{"formula": "MgAg3", "case": "slab model of the (111) surface, about 9 Å thick, with Cd for the outermost Ag", "xc": "PBEsol+D3", "workfunction [eV]": 4.3}
{"formula": "D022 zirconium trialuminide", "case": "(100) surface, 7.9 Å film", "experiment": "ZrAl3 (phase not stated): work function 3.31 eV (1400 K, approximate)", "xc": "DFT (PBE)", "workfunction [eV]": 4.2}
{"formula": "PtNi3", "case": "slab model of the (111) surface, about 8 Å thick, with Fe for the outermost Pt", "xc": "DFT (PBEsol)", "workfunction [eV]": 5.1}
{"formula": "WGeSi", "case": "slab model of the (010) surface, about 8 Å thick ({001} on the underlying tetragonal axes), with Ta for the outermost Ge", "xc": "DFT (PBEsol)", "workfunction [eV]": 3.6}
{"formula": "BaAl4", "sg": "I4/mmm", "case": "(100) surface, 11.3 Å film", "xc": "DFT (PBEsol)", "workfunction [eV]": 3.5}
{"formula": "lautite (CuAsS)", "sg": "Pnma", "case": "(001) surface, 10.7 Å film", "xc": "DFT (PBEsol)", "workfunction [eV]": 4.9}
{"formula": "EuGe2-type calcium disilicide", "case": "(11-20) surface, 7.7 Å film", "xc": "DFT (PBEsol)", "workfunction [eV]": 3.9}
{"formula": "orthorhombic Ti2PtPdSi2", "sg": "Pmn21, no. 31", "case": "(100) surface, 3.8 Å film", "xc": "DFT (PBE)", "workfunction [eV]": 4.5}
{"formula": "FeNiB2", "sg": "Pmn21", "case": "(100) surface, 7.7 Å film", "xc": "RPBE", "remark": "doubtful", "workfunction [eV]": 4.8}
{"formula": "orthorhombic Nb2W3", "sg": "Fmmm, no. 69", "case": "(010) surface, 6.8 Å film", "xc": "DFT (PBE)", "workfunction [eV]": 4.7}
{"formula": "orthorhombic IrNi2Cu", "sg": "Pmmm, no. 47", "case": "(110) surface, 4.2 Å film", "xc": "DFT-LDA", "remark": "doubtful", "workfunction [eV]": 5.5}
{"formula": "hexagonal tantalum digermanide", "sg": "P6222, no. 180", "case": "(0001) surface, 6.8 Å film", "xc": "DFT (PBE)", "workfunction [eV]": 4.3}